First-principles data

- dizinc stannate (Zn₂SnO₄) (P4₁22), interstitial potassium: r²SCAN r_min(K–O), charge state q = +1 2.22 Å
- anatase TiO2 (I41/amd), interstitial K: HSE r_min(K–O), charge state q = +1 2.28 Å
- tetragonal tin(II) oxide, potassium-for-tin substitution: DD-RSH-CAM r_min(K–O), charge state q = -1 2.58 Å, displacement of K from the lattice site in charge state -1 0.29 Å
- ZrO2 (P42/nmc), K on Zr's site: r²SCAN r_min(K–O), charge state q = -1 2.41 Å, displacement of K from the lattice site in charge state -1 0.22 Å